Calculations on the reaction Si-H* + AlMe2(OiPr) → Si-AlMe(OiPr)* + CH4 (ligand exchange on a hydrogen-ended surface) on H-covered Si(100)-(2×1) at 1 ML (one H per dimer atom) (1.18 nm² slab cell) with r2SCAN+rVV10 (remark: not checked against measurements) yield an activation energy with respect to the adsorbed reactant of 1.08 eV, an ETS relative to separated reactants of 0.53 eV, a reverse barrier height with respect to the products in their adsorbed state of 1.52 eV and an Ea,overall incl. desorption (largest energy increase from any state to a later one) of 1.08 eV.
Calculations on the TS1 structure for attack of NH3 on MoO2(OH)-OMoO2OH (a molecular model of MoO3) leading to Mo–O cleavage in water (3 further explicit waters, etchant at 1 mol/L, a path on which the metal first binds the new group; at this point: Mo-N forms and H transfer) with ωB97M-V/SMD//B3LYP-D4 yield a WBI(Mo–O_leaving) of 0.86, an IAO partial charge of the central Mo of 1.94 e, a q_IAO(leaving O) of -0.81 e and a Mo-N WBO (bond being formed) of 0.06.
With G₀W₀@r2SCAN + r2SCAN relaxation energies, we obtain for interstitial Ta in rutile GeO2 (P42/mnm) (remark: a lower state may be missing; spin-orbit coupling matters here, and is left out; less sure for a partly filled d or f shell; an unsure finite-size correction; the host's gap may be too narrow; not converged with the cell's size; not checked against measurements) an ε(+5/+3) − Ev of 2.31 eV and an ε(+3/+1) − Ev of 3.75 eV.
Calculations on a Ga atom (neighbours O at 1.88, 1.91, 1.94, 1.95 and 2.06 Å; nearest metal Ga at 2.71 Å) in amorphous Ga2O3 (defect-free, quenched sample 4) with r2SCAN ΔSCF (remark: not checked against measurements; a learned potential made the glass) yield a ΔBE(Ga 2p) relative to the Ga mean in the defect-free film of 0.12 eV.